DFT results

Ta2SrBa3O9 (P321) was studied in r²SCAN, where its density equals 7.19 g/cm³, its energy above competing phases equals -33 meV/atom and its cohesive energy equals 6.57 eV/atom.

Within r2SCAN+D4, LiGeI3 (R3m) is found to have a theoretical band gap of 2.08 eV.

Within r2SCAN+rVV10, WTaSe (P4/nmm) is found to have a density of 13.38 g/cm³, an energy above competing phases of 198 meV/atom, a cohesive energy of 6.82 eV/atom and a states at Fermi level of 0.53 per eV per atom.

Cr3Ag2Cs2O11 (P1) was studied in r2SCAN+U, where its energy of formation equals -1.58 eV/atom.

AlMo2Si3 (C2) was studied in r²SCAN, where its shear modulus equals 133 GPa and its Young's modulus equals 328 GPa.

Within r2SCAN+U+rVV10, VLi2Br4 (Cmmm) is found to have an energy of formation of -1.51 eV/atom.

KSbN2 (R-3m) was studied in HSE, where its theoretical least direct gap equals 3.05 eV.

PtCe2As2 (P63/mmc) was studied in r²SCAN, where its energy of formation equals -1.53 eV/atom.

Within r2SCAN+D4, N2S6O4 (P1) is found to have a density of 2.19 g/cm³.

Rb6CdO4 (P63mc) was studied in r2SCAN+rVV10, where its shear modulus equals 16 GPa and its Young's modulus equals 42 GPa.

BiOBr (Pnma) was studied in HSE, where its theoretical least direct gap equals 3.82 eV. Experiment gives BiOBr (P4/nmm) a smallest direct gap of 3.0 eV (293 K, optical absorption).

Within GGA-PBE, Nb2La3N6 (I4/mmm) is found to have a bulk modulus of 155 GPa.